Calculated properties

## CoLa6Te2 (P31m, No. 157), neutral Co-on-Te antisite (CoTe), 27-atom cell, from the pure elements
HSE06 hybrid DFT results
remark: doubtful: it includes the strain energy of another functional's geometry
formation energy: 5.56 eV